Computed values

Q: What does DFT (PBE) give for Hf2S in P6_3/mmc, no. 194 (remark: doubtful: it includes the strain energy of another functional's geometry)?
A: The heat of formation is -1.1 eV per atom.